SiSSe (space group Ima2), at 2 GPa / G0W0+BSE / lowest direct exciton binding energy: 0.608 eV / refractive index n at 589 nm with electron-hole interaction: 2.261
1T-GeTe2 (space group P-3m1, #164) / DFT-HSE06 (remark: doubtful: it includes the strain energy of another functional's geometry) / formation energy from the elements: 0.1 eV/atom